First-principles data

AlOs(110) surface (Pm-3m, No. 221); DFT (PBEsol); E_vac − EF: 5.0 eV